DFT results

Crystal, System, Theory, Remark, "Lowest principal value of the elastic dipole difference, saddle point minus orientation-averaged ground state (positive = expansive) [eV]", Intermediate principal value of the saddle-point elastic dipole tensor relative to the orientation-averaged ground state (positive = expansive) [eV], Largest principal value of the saddle-point elastic dipole tensor relative to the orientationally averaged ground-state dipole tensor (positive for lattice expansion) [eV]
alpha-calcium difluoride, "K diffusing interstitially, path: the lowest for long-range travel, charge +1", GGA-PBEsol, not checked against measurements, -1.9, 5.2, 9.7